DFT results

r2SCAN with HSE06's shift predicts that amorphous Sn56Ge29In15 oxide (remark: a learned potential made the glass) has an index of refraction at 633 nm of 1.993. r2SCAN meta-GGA predicts that non-crystalline Hf₂₈.₅Sr₃.₁Si₂.₇O₆₅.₆ (remark: a learned potential made the glass) has a static dielectric constant ε_0 of 17.5. r2SCAN meta-GGA predicts that amorphous Si60La40 oxide (remark: a learned potential made the glass) has a static dielectric constant ε_0 of 12.4. r2SCAN with HSE06's shift predicts that amorphous In77Al16Sn7 oxide (remark: a learned potential made the glass) has an index of refraction at 633 nm of 2.051. r2SCAN with HSE06's shift gives amorphous Al93Hf7 oxynitride with 16% N (remark: a learned potential made the glass) a calculated E_Tauc of 5.08 eV and an index of refraction at 633 nm of 1.796. r2SCAN+rVV10 gives non-crystalline Hf₁₇Ti₁₀Al₇.₆O₆₅.₄ (remark: a learned potential made the glass) a volumetric mass density of 6.824 g/cc, an E of 146 GPa, a mean cationic coordination number ⟨CN⟩ of 5.88, a mean bond length ⟨d⟩ of 2.013 angstrom and a ΔE_f of -3.49 eV/atom. r2SCAN meta-GGA predicts that non-crystalline Hf₃₀Si₃.₃O₆₆.₇ (remark: a learned potential made the glass) has a static dielectric constant ε_0 of 17.3. r2SCAN with HSE06's shift gives amorphous Sb60Ge10Te30 (remark: a learned potential made the glass) an index of refraction at 1550 nm of 5.979. r2SCAN+rVV10 gives amorphous Al43Ba32Si25 oxynitride with 16% N (remark: a learned potential made the glass) a volumetric mass density of 3.918 g/cc, an E of 76.1 GPa, a mean cationic coordination number ⟨CN⟩ of 5.07, a mean bond length ⟨d⟩ of 2.230 angstrom and a ΔE_f of -2.88 eV/atom. r2SCAN meta-GGA gives non-crystalline Si₁₀.₄Al₁.₇Te₂₁.₅O₆₆.₄ (remark: a learned potential made the glass) a static dielectric constant ε_0 of 15.6. r2SCAN+rVV10 gives non-crystalline La₂₀.₂Si₁₀.₆Hf₅.₉O₆₃.₃ (remark: a learned potential made the glass) a volumetric mass density of 5.785 g/cc, an E of 90.0 GPa, a mean cationic coordination number ⟨CN⟩ of 5.98, a mean bond length ⟨d⟩ of 2.263 angstrom and a ΔE_f of -3.57 eV/atom. r2SCAN with HSE06's shift gives amorphous Ta39Mg29Ti26Hf6 oxide (remark: a learned potential made the glass) a calculated E_Tauc of 4.53 eV and an index of refraction at 633 nm of 2.083. r2SCAN with HSE06's shift gives non-crystalline Si₂₆.₂Al₉.₇O₅₈.₃N₅.₈ (remark: a learned potential made the glass) a calculated E_Tauc of 6.25 eV and an index of refraction at 633 nm of 1.541. r2SCAN meta-GGA gives non-crystalline In₂₀.₄Sn₇.₆W₆.₆O₆₅.₅ (remark: a learned potential made the glass) a static dielectric constant ε_0 of 18.0. r2SCAN+rVV10 predicts that non-crystalline germanium-selenium-sulfur (30 at.% Ge, 55 at.% Se and 15 at.% S) (remark: a learned potential made the glass) has a volumetric mass density of 3.806 g/cc, an E of 14.1 GPa, a mean coordination number (MCN) of 2.60, a mean bond length ⟨d⟩ of 2.344 angstrom and a ΔE_f of -0.199 eV/atom. r2SCAN with HSE06's shift gives amorphous Si55H45 at 2.145 g/cm³ (remark: a learned potential made the glass; this method failed a lab check: refractive index) an index of refraction at 633 nm of 3.453.